Computed values

free-standing (-101) slab of monoclinic (P21/c) HfO2 with 8 cation layers, 35 Å² surface cell, 3 H2O added to each of the top and bottom faces by one-shot HSE06 on r²SCAN+rVV10 orbitals and geometries (remark: not checked against measurements) → energy above the monoclinic bulk (space group P21/c), with H2O referenced to the free molecule at 0 K -56.1 meV per cation